First-principles data

Compound, Space group, Theory, Remark, Magnetic moment [μB/atom]
trigonal Gd3CNH2, "P-3m1, No. 164", r2SCAN+rVV10, -, 3.00
orthorhombic EuSeO3, "Ama2, No. 40", r2SCAN, the magnetic order is undecided, 0.00
triclinic Cs2Ni2As2O3(AsO4)2, "P1, No. 1", HSE06, -, 0.00
rhombohedral RbLuS2, "R-3m, No. 166", PBE, -, 0.00
monoclinic NaCo2VO6, "Cm, No. 8", r2SCAN+U, -, 0.00
L12 NiPd3, -, r2SCAN, -, 0.51
rhombohedral NaBiS2, "R-3m, No. 166", PBE, -, 0.00
tetragonal CeNi2Sb2, "I4/mmm, No. 139", r2SCAN, -, 0.00
A15 Nb3Os, Pm-3n, r2SCAN, -, 0.00
UPdAs, P63/mmc, r2SCAN, the magnetic order is undecided, 0.00
orthorhombic NaTmF4, "Pmn2_1, No. 31", r2SCAN, 4f moments left out, 0.00
tetragonal Rb2LiCuO2, "I4/mmm, No. 139", r2SCAN, -, 0.00
rhombohedral N3S3Cl3, "R3m, No. 160", HSE06+D3, -, 0.00
tetragonal Hf4Os5Si, "P4/mmm, No. 123", r2SCAN, -, 0.00
hexagonal ZrNbN2, "P6_3/mmc, No. 194", r2SCAN, -, 0.00
orthorhombic NaCuTiF7, "Imma, No. 74", r2SCAN, -, 0.00